DFT results

- Cd5S2SeTe2 (R3m), -1.5% [0001] uniaxial strain: PBEsol mean atomic volume 28.8 Å3/atom